Computed values

GaN/In₀.₀₆₂₅Al₀.₁₈₇₅Ga₀.₇₅N (substrate: GaN(0001)) was studied in HSE06 + SOC (remark: this method failed a lab check: barrier for holes), where its VBM of GaN relative to In₀.₀₆₂₅Al₀.₁₈₇₅Ga₀.₇₅N equals 0.0435 eV.
Within r2SCAN+rVV10 with HSE06 band edges, tetragonal TiAl₃ (112) deposited on cubic K₂Se (110) (remark: this method failed a lab check: a barrier's change between two metals on one substrate) is found to have an electron barrier height of 0.288 eV and a hole barrier height of 2.67 eV.